RbK₅Cl₆ (C2/m); r²SCAN+rVV10; Bader volume averaged over Rb sites 27.8 Å3; Bader volume averaged over K sites 21.5 Å3; Bader volume averaged over Cl sites 39.4 Å3
CsRb₂YBr₆ (P2₁/c); r²SCAN+rVV10; Bader volume averaged over Cs sites 39.5 Å3; Bader volume averaged over Rb sites 29.6 Å3; Bader volume averaged over Y sites 14.7 Å3; Bader volume averaged over Br sites 44.3 Å3
Ta₂Co₂InSb (I4̄2d); r2SCAN meta-GGA; Bader volume averaged over Ta sites 16.0 Å3; Bader volume averaged over Co sites 15.2 Å3; Bader volume averaged over In sites 19.3 Å3; Bader volume averaged over Sb sites 21.8 Å3
Sc₉C₂Bi₃ (P3̄m1); r2SCAN meta-GGA; Bader volume averaged over Sc sites 13.9 Å3; Bader volume averaged over C sites 18.2 Å3; Bader volume averaged over Bi sites 41.1 Å3
CoHPO₄·H₂O (R3̄); r²SCAN+U; Bader volume averaged over Co sites 9.4 Å3; Bader volume averaged over H sites 1.7 Å3; Bader volume averaged over P sites 2.8 Å3; Bader volume averaged over O sites 15.0 Å3
Ba₆Pt₃Bi (P2₁/m); r2SCAN meta-GGA; Bader volume averaged over Ba sites 32.9 Å3; Bader volume averaged over Pt sites 44.9 Å3; Bader volume averaged over Bi sites 58.0 Å3
Cs₂SrYbSb₂ (P4̄m2); r²SCAN+rVV10; Bader volume averaged over Cs sites 45.1 Å3; Bader volume averaged over Sr sites 22.1 Å3; Bader volume averaged over Yb sites 23.1 Å3; Bader volume averaged over Sb sites 64.3 Å3
Pd₂PtCu₂Au₂ (C2/m); r2SCAN meta-GGA; Bader volume averaged over Pd sites 14.8 Å3; Bader volume averaged over Pt sites 17.2 Å3; Bader volume averaged over Cu sites 11.1 Å3; Bader volume averaged over Au sites 17.4 Å3
Ba3PtAg2 (P2/m); r2SCAN meta-GGA; Bader volume averaged over Ba sites 32.3 Å3; Bader volume averaged over Pt sites 39.3 Å3; Bader volume averaged over Ag sites 39.9 Å3
Rb₃ScSi₂O₇ (P6₃/mmc); r2SCAN meta-GGA; Bader volume averaged over Rb sites 23.7 Å3; Bader volume averaged over Sc sites 8.6 Å3; Bader volume averaged over Si sites 2.8 Å3; Bader volume averaged over O sites 15.5 Å3
LaMnN2 (P1); r2SCAN meta-GGA; Bader volume averaged over La sites 20.0 Å3; Bader volume averaged over Mn sites 10.7 Å3; Bader volume averaged over N sites 14.4 Å3
Ba₄PtI₃ (P2/c); r²SCAN+rVV10; Bader volume averaged over Ba sites 31.8 Å3; Bader volume averaged over Pt sites 49.5 Å3; Bader volume averaged over I sites 54.9 Å3
Ti3Pt2Ga2 (C2/m); r2SCAN meta-GGA; Bader volume averaged over Ti sites 10.8 Å3; Bader volume averaged over Pt sites 22.9 Å3; Bader volume averaged over Ga sites 16.0 Å3
C₅H₉N₃O (P2₁/c); r²SCAN+rVV10; Bader volume averaged over C sites 8.7 Å3; Bader volume averaged over H sites 4.9 Å3; Bader volume averaged over O sites 16.3 Å3; Bader volume averaged over N sites 13.1 Å3
TiW (I4/mmm); r2SCAN meta-GGA; Bader volume averaged over Ti sites 11.2 Å3; Bader volume averaged over W sites 21.1 Å3
Bi₂Si₃O₉ (P6₃/m); r2SCAN meta-GGA; Bader volume averaged over Bi sites 19.1 Å3; Bader volume averaged over Si sites 2.8 Å3; Bader volume averaged over O sites 16.0 Å3
MoOF₂ (Immm); r²SCAN+U+rVV10; Bader volume averaged over Mo sites 11.3 Å3; Bader volume averaged over O sites 13.9 Å3; Bader volume averaged over F sites 13.3 Å3
Y2ZnGa2 (C2/m); r2SCAN meta-GGA; Bader volume averaged over Y sites 17.5 Å3; Bader volume averaged over Zn sites 19.9 Å3; Bader volume averaged over Ga sites 25.9 Å3
LaMg₅Zn₂ (Immm); r2SCAN meta-GGA; Bader volume averaged over La sites 27.6 Å3; Bader volume averaged over Mg sites 12.5 Å3; Bader volume averaged over Zn sites 46.1 Å3
Sc₅Mg₂Cu₂In (P4/mbm); r2SCAN meta-GGA; Bader volume averaged over Sc sites 14.4 Å3; Bader volume averaged over Mg sites 17.6 Å3; Bader volume averaged over Cu sites 35.2 Å3; Bader volume averaged over In sites 40.2 Å3
Mn₄B₃ (Pnma); r2SCAN meta-GGA; Bader volume averaged over Mn sites 9.4 Å3; Bader volume averaged over B sites 8.3 Å3
Mg3Pt2 (Immm); r2SCAN meta-GGA; Bader volume averaged over Mg sites 6.2 Å3; Bader volume averaged over Pt sites 35.0 Å3
Ta₃B₄ (Immm); r2SCAN meta-GGA; Bader volume averaged over Ta sites 12.3 Å3; Bader volume averaged over B sites 8.8 Å3
LiPd₂Pb (Fm3̄m); r2SCAN meta-GGA; Bader volume averaged over Li sites 3.4 Å3; Bader volume averaged over Pd sites 21.1 Å3; Bader volume averaged over Pb sites 20.9 Å3
Ca2Cu4ZnGe3 (P-4m2); r2SCAN meta-GGA; Bader volume averaged over Ca sites 13.5 Å3; Bader volume averaged over Cu sites 16.1 Å3; Bader volume averaged over Zn sites 16.0 Å3; Bader volume averaged over Ge sites 21.1 Å3
Y₃Mg₃CuZnGa (P6̄); r2SCAN meta-GGA; Bader volume averaged over Y sites 18.4 Å3; Bader volume averaged over Mg sites 9.0 Å3; Bader volume averaged over Cu sites 41.3 Å3; Bader volume averaged over Zn sites 37.0 Å3; Bader volume averaged over Ga sites 38.7 Å3
ScPd9Al2 (P4/mmm); r2SCAN meta-GGA; Bader volume averaged over Sc sites 9.8 Å3; Bader volume averaged over Pd sites 17.1 Å3; Bader volume averaged over Al sites 7.4 Å3
Rb₂Ga₂Si₃O₁₀ (C2); r2SCAN meta-GGA; Bader volume averaged over Rb sites 27.4 Å3; Bader volume averaged over Ga sites 8.6 Å3; Bader volume averaged over Si sites 2.8 Å3; Bader volume averaged over O sites 17.6 Å3
K₈BeZr₆Cl₂₀ (Fm3̄m); r²SCAN+rVV10; Bader volume averaged over K sites 21.6 Å3; Bader volume averaged over Be sites 13.7 Å3; Bader volume averaged over Zr sites 14.5 Å3; Bader volume averaged over Cl sites 31.9 Å3
ScRuIrGa (F4̄3m); r2SCAN meta-GGA; Bader volume averaged over Sc sites 9.0 Å3; Bader volume averaged over Ru sites 17.8 Å3; Bader volume averaged over Ir sites 21.0 Å3; Bader volume averaged over Ga sites 11.9 Å3
Sc3Rh5B2 (P4/mbm); r2SCAN meta-GGA; Bader volume averaged over Sc sites 10.0 Å3; Bader volume averaged over Rh sites 18.6 Å3; Bader volume averaged over B sites 7.6 Å3
CsMnSeBr₆ (P1); r²SCAN+U+rVV10; Bader volume averaged over Cs sites 38.5 Å3; Bader volume averaged over Mn sites 14.6 Å3; Bader volume averaged over Se sites 21.1 Å3; Bader volume averaged over Br sites 37.3 Å3